Calculated properties

ordered Sn₀.₅Si₀.₅O₂ [Fmmm]
functional: GGA-PBE
CBM effective mass: 0.51 m_0

HfWO₅ [Pmn2₁], +2% biaxial strain in (010), no Poisson relaxation
functional: RPBE
CBM effective mass: 0.75 m_0

Li₃PbGaTe₄ [P4̄3m]
functional: BLYP
remark: doubtful: the gap is so narrow that the bands may be inverted
CBM effective mass: 0.25 m_0

PbZrO₃ [Amm2], -1.6% isotropic strain within the (001) plane
functional: GGA-PBEsol
CBM effective mass: 0.34 m_0

Ba₃HfTi₂O₉ [P4mm]
functional: RPBE
CBM effective mass: 0.66 m_0

YSc₂In₂N₅ [Cm], +2% biaxial strain in (001), no Poisson relaxation
functional: GGA-PBEsol
CBM effective mass: 0.48 m_0

PAsO4 [Pnma], -2.4% biaxial strain in the (001) plane, other dimensions held
functional: PBE+rVV10L
CBM effective mass: 1.08 m_0

ordered Ga₀.₅Al₀.₅N [P3m1], -1.5% isotropic strain within the (0001) plane
functional: vdW-DF2
CBM effective mass: 0.26 m_0

AlN, -1.5% axial strain in the [112̄0] direction
functional: GGA-PBE
CBM effective mass: 0.30 m_0

Sc₂GeSb₂Se₇ [P3̄m1], -0.75% isotropic strain within the (0001) plane
functional: LDA
remark: doubtful
CBM effective mass: 0.28 m_0

alpha-quartz SiO2 [P3221], +2.4% biaxial strain in the (0001) plane
functional: GGA-PBEsol
CBM effective mass: 0.51 m_0
observed: SiO2 (amorphous): electron mass 0.5 m_e (film, tunnelling effective mass, thermally grown thin oxide, Fowler-Nordheim tunnelling)

ordered MoS₀.₅Se₁.₅, ultrathin sheet, -1.6% in-plane biaxial strain
functional: optB86b-vdW
remark: doubtful
CBM effective mass: 0.65 m_0

SnGeSi4N8 [Pm], +1.6% biaxial strain in the (001) plane
functional: GFN1-xTB (tight binding)
CBM effective mass: 1.38 m_0

Sr₃HfTiO₇ [I4mm], +2% isotropic strain within the (110) plane
functional: GGA-PBEsol
CBM effective mass: 0.66 m_0

Mg4TeSe3 [P-43m]
functional: TASK
CBM effective mass: 0.33 m_0

SiC [P3m1], P = 1.5 GPa
functional: GFN1-xTB (tight binding)
CBM effective mass: 0.60 m_0
observed: SiC (α, P63mc) at ambient pressure: electron mass 0.6 m_e (averaged effective mass)

ordered Ga₀.₅Al₀.₅P [Pmc2₁], under +3.38% shear between [010] and [001]
functional: GGA-PBE
remark: doubtful
CBM effective mass: 0.32 m_0

Sn4Se5S3 [Cm]
functional: LAK
CBM effective mass: 0.36 m_0

BaAg2SnS4 [I222]
functional: WC
CBM effective mass: 0.29 m_0

Mo3WSe8 [Pmm2], -1.5% biaxial strain in the (010) plane
functional: GFN1-xTB (tight binding)
remark: doubtful
CBM effective mass: 0.77 m_0

RbAsF₆ [R3̄], -2.4% axial strain in the [0001] direction
functional: PBE+D3
remark: doubtful: this method may have relaxed the cell to another structure than the given one
CBM effective mass: 1.07 m_0

K₂Si₂O₅ [I4₁/a]
functional: PBE+D3
CBM effective mass: 0.51 m_0

2H-AgInO₂ [P6₃/mmc], -1% isotropic strain within the (0001) plane
functional: LDA
remark: doubtful: the differences between the cells may be largely numerical noise or rounding
CBM effective mass: 0.30 m_0

I₂O₅ [P2₁/c]
functional: GGA-PBEsol
CBM effective mass: 0.77 m_0